Calculated properties

Compound  System  Method  Remark  (0/-2) charge transition level above the VBM of amorphous Si₃N₄ [eV]
O interstitial near the SiO₂/Si₃N₄ interface  3.0 Å from interface 1 in a-SiO₂, bonded to 2 Si for q = 0 and to 2 Si for q = -2  r2SCAN  one site in one model; the defect moves or rebonds away from this site; not converged with the cell's size; the same calculation in HSE06 missed its lab check  0.92